| formula | space group | method | remark | bulk modulus divided by modulus of rigidity | speed of longitudinal sound waves [km/s] | vt [km/s] | vm [km/s] | Debye temperature θD [K] | minimum lattice contribution to the thermal conductivity [W/(m·K)] |
|---|---|---|---|---|---|---|---|---|---|
| Sr-Cu-In compound Sr8CuIn2 | C2/m | DFT (r2SCAN) | metallic, and in good metals electrons carry most of the heat | 1.70 | 2.97 | 1.71 | 1.89 | 165 | 0.30 |
| C18H22N4O8 | P-1 | r2SCAN+rVV10 | - | 2.23 | 4.28 | 2.27 | 2.54 | 367 | 1.2 |
| Ag2FeGeS4 | I-4 | DFT (r2SCAN) | - | 3.56 | 4.42 | 2.00 | 2.25 | 241 | 0.61 |
| Y-Ru-In compound Y3RuIn | Fmmm | DFT (r2SCAN) | metallic, and in good metals electrons carry most of the heat | 3.25 | 3.81 | 1.78 | 2.00 | 202 | 0.47 |
| W-Mn-Fe compound W2Mn3Fe | P63/mmc | DFT (r2SCAN) | metallic, and in good metals electrons carry most of the heat | 1.37 | 5.29 | 3.22 | 3.55 | 450 | 1.2 |
| vanadium germanide (VGe) | Cmcm | DFT (r2SCAN) | metallic, and in good metals electrons carry most of the heat | 1.32 | 5.84 | 3.59 | 3.96 | 480 | 1.2 |
| Y-Hf-Cu compound YHfCu6 | Pmm2 | DFT (r2SCAN) | metallic, and in good metals electrons carry most of the heat | 3.44 | 4.17 | 1.91 | 2.15 | 260 | 0.73 |
| Ca2MnSbO6 | P-1 | r2SCAN+U | - | 1.88 | 7.27 | 4.06 | 4.52 | 592 | 1.7 |
| calcium molybdenum oxide (CaMo2O4) | Pnma | r2SCAN+U | - | 2.31 | 6.69 | 3.51 | 3.92 | 511 | 1.5 |
| La8GeP5 | I-4 | r2SCAN+rVV10 | metallic, and in good metals electrons carry most of the heat | 1.98 | 4.37 | 2.40 | 2.68 | 268 | 0.58 |
| La8As5S3 | R-3m | r2SCAN+rVV10 | metallic, and in good metals electrons carry most of the heat | 1.70 | 4.82 | 2.77 | 3.07 | 302 | 0.63 |
| magnesium nickel cobalt oxide (MgNiCo2O6) | P-1 | r2SCAN+U | - | 1.46 | 6.56 | 3.93 | 4.34 | 597 | 1.7 |